[GGA-PBE] LiNaO (P4/nmm, no. 129): calculated band gap = 3.12 eV